Computed values

bare monoclinic HfO<sub>2</sub>(-111) slab, one impact of a neutral 50 eV Ar atom, incident along the normal, aimed at a point 0.1 Å from the middle of the widest gap between the top atoms, on a line that passes 0.30 Å from O 2.0 Å below the top and 1.78 Å from Hf 1.5 Å below the top, slab at 0 K by RPBE on r2SCAN geometries (remark: not checked against measurements; one trajectory, not a mean) → lasting energy change (of the relaxed slab holding the Ar and whatever left it, at rest, over the untouched slab and the free projectile) 8.54 eV